Task: estimate the HSE06-D3(BJ)//r2SCAN+rVV10 result for the ligand transfer F* + GaCl3 → Cl* + GaFCl2, which hands Cl to a top Al atom (originally bonded to 2 O and 2 F) on fluorinated α-Al2O3(0001), with 10.2 F per nm² (1.37 nm² cell) (remark: not checked against measurements; the starting site has a lower form).
Answer: ΔE of the deepest bound state found vs. the separated reactants -1.25 eV and energy change from the most tightly bound state found to the separated products 1.76 eV

Task: estimate the r2SCAN+rVV10 result for the ligand transfer F* + AlCl(CH3)2 → CH3* + AlFCl(CH3), which hands CH3 to a top Al atom (originally bonded to 5 F) on α-AlF3 (11-20) surface (lateral cell area of 1.39 nm²) (remark: not checked against measurements).
Answer: ΔE of the deepest bound state found vs. the separated reactants -3.19 eV and energy change from the most tightly bound state found to the separated products 3.06 eV

Q: What does HSE06-D3(BJ)//r2SCAN+rVV10 give for the ligand transfer F* + SiCl(CH3)3 → Cl* + SiF(CH3)3, which hands Cl to a top Zn atom (originally bonded to 5 F) on ZnF2(110) slab (lateral cell area of 1.65 nm²) (remark: not checked against measurements)?
A: The ΔE of the deepest bound state found vs. the separated reactants is -1.79 eV and the energy change from the most tightly bound state found to the separated products is 1.11 eV.

Q: What does rev-vdW-DF2//r2SCAN+rVV10 give for the ligand transfer F* + SiCl2(CH3)2 → Cl* + SiFCl(CH3)2, which hands Cl to a top Hf atom (originally bonded to 6 F) on non-crystalline HfOF2 (lateral cell area of 1.39 nm²) (remark: not checked against measurements; one site of one small amorphous model)?
A: The ΔE of the deepest bound state found vs. the separated reactants is -1.10 eV and the energy change from the most tightly bound state found to the separated products is 0.94 eV.

Task: estimate the rev-vdW-DF2//r2SCAN+rVV10 result for the ligand transfer F* + Ga(CH3)3 → CH3* + GaF(CH3)2, which hands CH3 to a top Zr atom (originally bonded to 5 F and 3 O) on m-ZrO2(-111) fluorinated to 18.0 F per nm² (lateral cell area of 1.33 nm²) (remark: not checked against measurements; the starting site has a lower form; the surface is metastable, as it has a lower form).
Answer: ΔE of the deepest bound state found vs. the separated reactants -0.75 eV and energy change from the most tightly bound state found to the separated products 1.69 eV

Task: estimate the r2SCAN+rVV10 result for the ligand transfer F* + SiI(CH3)3 → I* + SiF(CH3)3, which hands I to a top Zn atom (originally bonded to 4 F and 1 O) on fluorinated (10-10)-oriented wurtzite ZnO, fluorine areal density 11.9×10¹⁴ cm⁻² (lateral cell area of 1.34 nm²) (remark: not checked against measurements; the surface is metastable, as it has a lower form).
Answer: ΔE of the deepest bound state found vs. the separated reactants -2.16 eV and energy change from the most tightly bound state found to the separated products 0.83 eV

Task: estimate the r2SCAN+rVV10 result for the ligand transfer F* + In(CH3)3 → CH3* + InF(CH3)2, which hands CH3 to a top Hf atom (originally bonded to 6 F) on HfF4(100) slab (lateral cell area of 1.52 nm²) (remark: not checked against measurements).
Answer: ΔE of the deepest bound state found vs. the separated reactants -1.70 eV and energy change from the most tightly bound state found to the separated products 2.67 eV